First-principles data

Compound, Symmetry, Case, Theory, Remark, Result
6-atom niobium cluster on the (111) surface of silver, -, "most stable structure located, not reacted with the substrate", PBEsol, the same calculation in r2SCAN+rVV10 missed its lab check; the program warned about an electronic state, cluster binding energy per atom with respect to atoms in vacuum (> 0 if bound) 5.82 eV
OsAl, Pm-3m, "vacancy-assisted Ag migration, at an Os lattice site with a paired Os vacancy, rich limits bounded by the pure elements or by spontaneously forming vacancies, no competing compounds included", PBEsol on r2SCAN geometries, the same calculation in r2SCAN missed its lab check; an upper bound; diffusion in real samples may be far faster, "activation energy of diffusion with equilibrium vacancies, Os-rich 4.31 eV; activation energy of diffusion with equilibrium vacancies, Al-rich 3.60 eV"
β-Si3N4(0001) with 6.0 NH2 and 6.0 NH per nm², -, "band of the free N-H stretch of hydrogen-bonded NH2 bonded to Hf and Si (the lower in wavenumber of 2 such; one mode per cell) at the reacting site after the step N-HfCl(NH2)2* + NH3 → N-Hf(NH2)3* + HCl (earlier: HfCl4 binds at N-H and loses Cl as HCl, then NH3 replaces the grafted group's Cl with NH2, releasing HCl (twice)), 1.5 nm² cell", PBEsol, the product may have lower forms, average bond length for the stretching mode 1.028 Å
reactant complex of the gas-phase protolysis MoO2(acac)2 + HCOOH → MoO2(HCOO)(acac) + Hacac, -, "singlet; Hacac: acetylacetone (enol), acac: acetylacetonate", r2SCAN-D4//ωB97X-D3(BJ), not checked against measurements, enthalpy relative to the separated reactants at 298 K -50.0 kJ/mol
the reaction SiH2Cl2* → SiH2Cl* + Cl* on Si-terminated NbSi2(10-12) precovered with 7.8 CH3O per nm², -, 1.53 nm² cell, harmonic transition-state theory on rev-vdW-DF2, "this method missed its lab check on clean surfaces' barriers; the surface itself rearranges; the layer rearranges into a higher form than its reference, and a lower one may exist; only an estimate, as no saddle converged; further bonds break past the saddle", "log10(k_rev/s⁻¹) at 300 °C, per site at unit coverages 2.9; log10 of the reactive sticking coefficient at 300 °C, neglecting site blocking by the layer -15.5"
reduced-density amorphous InGaZnO4 (ρ = 5.53 g cm⁻³), -, "O atom (neighbours Ga at 1.92 Å (which has 4 O), Zn at 1.97 Å (4 O), Zn at 2.04 Å (3 O), In at 2.17 Å (5 O); 3.02 Å from the defect) at an O vacancy with one H 2.6 Å away (charge 0; as H on metal; the missing O was bonded to 1 Ga and 3 Zn; the metals nearest to the vacant site are Ga at 2.0 Å, Zn at 2.3 Å, Zn at 2.6 Å, Zn at 2.8 Å and Zn at 3.3 Å)", LAK on r2SCAN geometries, not checked against measurements; a learned potential made the glass; the structure isn't a minimum in HSE06; it may ionize in a larger cell; this form is never the stable one in HSE06, isotropic hyperfine interaction constant of the ¹⁷O nucleus -91.0 MHz; principal ¹⁷O HFCC (smallest in magnitude) -83.0 MHz; ¹⁷O HFC tensor principal value of intermediate magnitude -84.0 MHz; ¹⁷O HFC tensor principal value of greatest magnitude -106 MHz
amorphous Ga-Zn oxide (Ga:Zn = 1:5), -, "O atom (neighbours Zn at 1.88 Å (which has 4 O), Zn at 1.90 Å (4 O), Zn at 1.90 Å (4 O)), defect-free, quenched sample 5, 1 eV broadening, energy scale calibrated to ZnO's measured peak", r2SCAN with half a core hole, not checked against measurements; a learned potential made the glass, "O K-edge XANES peak height (absolute cross section, peak 1 of 3) 0.89 Mb; O K-edge XANES peak height (absolute cross section, 2nd of 3 peaks) 0.95 Mb; O K-edge NEXAFS cross section at the 3rd of 3 maxima 0.54 Mb"
"Sr-doped layered hexagonal Zn0.67Mg0.33O (4.17% of cation sites, layers held flat)", -, "zero stress, one Zn30Mg16Sr2O48 special quasirandom structure (SQS)", HSE06 on r2SCAN+rVV10 geometries, this method missed its lab check, calculated Eg (counting any defect levels) 3.2 eV